Computed values

* dissociation of adsorbed SiCl₃OC(CH₃)(CHC(CH₃)(O)) into adsorbed SiCl₂OC(CH₃)(CHC(CH₃)(O)) and an adsorbed Cl atom on the Ni/Si-terminated (111) surface of NiSi: optB88-vdW//rev-vdW-DF2 (remark: not checked against measurements; a lower, chelated state may have been missed; the surface itself rearranges) reaction energy at infinite separation of the adsorbed species -1.45 eV
* clean (0001) surface of ruthenium, reaction [C6H15O3Si]* + Hf(NMe2)4 → NMe2* + [C6H15O3Si]Hf(NMe2)3* (Hf(NMe2)4 = tetrakis(dimethylamido)hafnium) at a full inhibitor layer of trimethoxy(propyl)silane (bound by Si(nPr)(OMe)3 → SiC6H15O3* + ½ H2; 1.9 per nm²), slab cell with a surface area of 1.57 nm²: r2SCAN+rVV10 (remark: not checked against measurements) adsorbed-product state energy with respect to the isolated reactants 0.04 eV
* the reaction Al(N(CH3)2)Cl2* → AlCl2* + N(CH3)2* on Al/Sc-terminated Al3Sc(111): rev-vdW-DF2 (remark: this method puts whole depositions too far uphill) reaction energy at infinite separation of the adsorbed species 0.38 eV
* the reaction Mo(acac)* → Mo(CH3C(O)CHC(CH2)O)* + H* on Mo(321), acac: acetylacetonate: RPBE//rev-vdW-DF2 (remark: this method puts whole depositions too far uphill) reaction energy at infinite separation of the adsorbed species -0.57 eV